First-principles data

With hybrid DFT (HSE06), we obtain for Ge on In's site near the interface of amorphous HfO2 on amorphous In3GaZn2O8 (0.7 Å into the amorphous In3GaZn2O8 from interface 2, at a site bonded to 6 O) (remark: one site in one model; one charge is only metastable; the glass itself may hold the carrier; this method missed its lab check; includes rebonding) a Franck–Condon (vertical) transition level from charge -1 to 0, above Ev of a-In3GaZn2O8 of 1.38 eV, an E_relax after vertical transition (-1 → 0) of 1.37 eV and a 1D configuration coordinate offset ΔQ, charge states 0/-1 of 7.6 amu^½ Å.